DFT results

Task: estimate the r2SCAN result for Ti at the Σ11 (113) symmetric tilt boundary about [1-10] in fcc Ir (Ir-site substitution, solute areal density 2.72 nm⁻²) (remark: the solute's site lies off the boundary plane).
Answer: shortest titanium-iridium distance 2.66 angstrom, q_Bader(Ti solute) 1.62 e and segregation-induced normal expansion of the grain boundary, relative to the undecorated boundary 0.01 angstrom